Simulation summary

Nb2Ni3Al in P63/mmc, #194 was studied in DFT-r2SCAN, where its interband ε2 (0.5 eV) equals 73, its interband ε2 (0.75 eV) equals 69, its interband ε2 (1 eV) equals 46, its interband ε2 (1.25 eV) equals 37, its interband ε2 (1.5 eV) equals 30 and its interband ε2 (2 eV) equals 30.
Sc3ZnC2 in P63/mmc, #194 was studied in DFT-r2SCAN, where its interband ε2 (0.5 eV) equals 7.3, its interband ε2 (0.75 eV) equals 13, its interband ε2 (1 eV) equals 18, its interband ε2 (1.25 eV) equals 33, its interband ε2 (1.5 eV) equals 23 and its interband ε2 (2 eV) equals 17.
Within DFT-r2SCAN, Ca2NiAsN in P4/mmm is found to have an interband ε2 (3 eV) of 7.7 and an interband ε2 (5 eV) of 6.6.
Within DFT-r2SCAN, Y2ScGa in P4/mmm, #123 is found to have an interband ε2 (3 eV) of 13 and an interband ε2 (5 eV) of 4.9.
Within DFT-r2SCAN, SrYPd4In2 in P-6m2, #187 is found to have an interband ε2 (0.5 eV) of 91, an interband ε2 (0.75 eV) of 33, an interband ε2 (1 eV) of 14, an interband ε2 (1.25 eV) of 8.2, an interband ε2 (1.5 eV) of 7.8 and an interband ε2 (2 eV) of 9.0.
Sn4AsSeS2 in P2/m, #10 was studied in r2SCAN+rVV10, where its interband ε2 (0.5 eV) equals 22, its interband ε2 (0.75 eV) equals 6.5, its interband ε2 (1 eV) equals 5.9, its interband ε2 (1.25 eV) equals 7.8, its interband ε2 (1.5 eV) equals 18 and its interband ε2 (2 eV) equals 43.
SrPd2In in R-3m, #166 was studied in DFT-r2SCAN, where its interband ε2 (3 eV) equals 6.0 and its interband ε2 (5 eV) equals 3.3.
Within DFT-r2SCAN, PdZnIn in Cmcm, #63 is found to have an interband ε2 (0.5 eV) of 86, an interband ε2 (0.75 eV) of 47, an interband ε2 (1 eV) of 22, an interband ε2 (1.25 eV) of 14, an interband ε2 (1.5 eV) of 16 and an interband ε2 (2 eV) of 16.
CaMg8Cu4 in I4/mmm was studied in DFT-r2SCAN, where its interband ε2 (0.5 eV) equals 131, its interband ε2 (0.75 eV) equals 66, its interband ε2 (1 eV) equals 41, its interband ε2 (1.25 eV) equals 20, its interband ε2 (1.5 eV) equals 14 and its interband ε2 (2 eV) equals 9.5.
Within DFT-r2SCAN, V4ZnC2As in P-6m2 is found to have an interband ε2 (3 eV) of 9.8 and an interband ε2 (5 eV) of 14.
Within r2SCAN+rVV10, NdAuSb2 in P4/nmm, #129 is found to have an interband ε2 (3 eV) of 17 and an interband ε2 (5 eV) of 6.9.
Within DFT-r2SCAN, Y2RuGa in P4/mmm, #123 is found to have an interband ε2 (3 eV) of 15 and an interband ε2 (5 eV) of 7.7.
CrRhPt2 in I4/mmm was studied in DFT-r2SCAN, where its interband ε2 (3 eV) equals 19 and its interband ε2 (5 eV) equals 5.8.
VFeNiPt in I-4m2, #119 was studied in DFT-r2SCAN, where its interband ε2 (0.5 eV) equals 67, its interband ε2 (0.75 eV) equals 38, its interband ε2 (1 eV) equals 30, its interband ε2 (1.25 eV) equals 36, its interband ε2 (1.5 eV) equals 41 and its interband ε2 (2 eV) equals 35.
Ca2Au6Zn9 in P6/mmm, #191 was studied in DFT-r2SCAN, where its interband ε2 (0.5 eV) equals 97, its interband ε2 (0.75 eV) equals 41, its interband ε2 (1 eV) equals 25, its interband ε2 (1.25 eV) equals 16, its interband ε2 (1.5 eV) equals 16 and its interband ε2 (2 eV) equals 9.9.
Ba2Sc2Sb2P in I4/mmm, #139 was studied in r2SCAN+rVV10, where its interband ε2 (3 eV) equals 12 and its interband ε2 (5 eV) equals 8.5.
Within DFT-r2SCAN, TaCuAl in Amm2 is found to have an interband ε2 (3 eV) of 12 and an interband ε2 (5 eV) of 9.7.
Within DFT-r2SCAN, Nb4GeB2P in P-6m2, #187 is found to have an interband ε2 (3 eV) of 16 and an interband ε2 (5 eV) of 15.
Au2InGe in R-3m, #166 was studied in DFT-r2SCAN, where its interband ε2 (3 eV) equals 6.1 and its interband ε2 (5 eV) equals 3.9.
Pd2Zn in P-3m1 was studied in DFT-r2SCAN, where its interband ε2 (3 eV) equals 10 and its interband ε2 (5 eV) equals 5.0.
Within DFT-r2SCAN, LaZrTiIr2 in I-4m2, #119 is found to have an interband ε2 (0.5 eV) of 52, an interband ε2 (0.75 eV) of 28, an interband ε2 (1 eV) of 23, an interband ε2 (1.25 eV) of 23, an interband ε2 (1.5 eV) of 27 and an interband ε2 (2 eV) of 18.
Within DFT-r2SCAN, V8Al4C3N in P-3m1, #164 is found to have an interband ε2 (0.5 eV) of 41, an interband ε2 (0.75 eV) of 27, an interband ε2 (1 eV) of 25, an interband ε2 (1.25 eV) of 20, an interband ε2 (1.5 eV) of 18 and an interband ε2 (2 eV) of 14.
Within DFT-r2SCAN, Ti3In in Pm-3n, #223 is found to have an interband ε2 (3 eV) of 12 and an interband ε2 (5 eV) of 7.3.
Within DFT-r2SCAN, CaPt7Sb2P2 in I4/mmm, #139 is found to have an interband ε2 (3 eV) of 12 and an interband ε2 (5 eV) of 6.6.
Within DFT-r2SCAN, Ta2IrSi2 in C2/m is found to have an interband ε2 (3 eV) of 18 and an interband ε2 (5 eV) of 11.
Within DFT-r2SCAN, Ta2VMn3 in P4/mmm, #123 is found to have an interband ε2 (3 eV) of 31 and an interband ε2 (5 eV) of 14.
Sc2CuSe in Cmcm, #63 was studied in DFT-r2SCAN, where its interband ε2 (3 eV) equals 6.6 and its interband ε2 (5 eV) equals 6.7.
Zr6NiSn2H10 in P-62c, #190 was studied in DFT-r2SCAN, where its interband ε2 (0.5 eV) equals 71, its interband ε2 (0.75 eV) equals 52, its interband ε2 (1 eV) equals 37, its interband ε2 (1.25 eV) equals 30, its interband ε2 (1.5 eV) equals 25 and its interband ε2 (2 eV) equals 19.
Within DFT-r2SCAN, Ti5Sb3S in P63/mcm, #193 is found to have an interband ε2 (3 eV) of 13 and an interband ε2 (5 eV) of 10.
Sr2RhPtAl4 in Amm2, #38 was studied in DFT-r2SCAN, where its interband ε2 (3 eV) equals 7.2 and its interband ε2 (5 eV) equals 5.1.
Y6GeC2Se3 in C2/m, #12 was studied in DFT-r2SCAN, where its interband ε2 (0.5 eV) equals 9.0, its interband ε2 (0.75 eV) equals 7.4, its interband ε2 (1 eV) equals 8.1, its interband ε2 (1.25 eV) equals 8.1, its interband ε2 (1.5 eV) equals 8.3 and its interband ε2 (2 eV) equals 8.5.
Within DFT-r2SCAN, ZrCuZnSn in Pmmm, #47 is found to have an interband ε2 (3 eV) of 14 and an interband ε2 (5 eV) of 12.